First-principles data

- Ir in Fm3̄m, vacancy-mediated Al diffusion, occupying the Ir lattice site, associated with a missing Ir atom: DFT-r2SCAN q_Bader(Al) at the transition state 2.30 e, Al magnetic moment at the saddle point 0.0 μB, relaxation volume at the saddle point -3.1 Å³, d_min(Al-Ir) at the TS 2.42 angstrom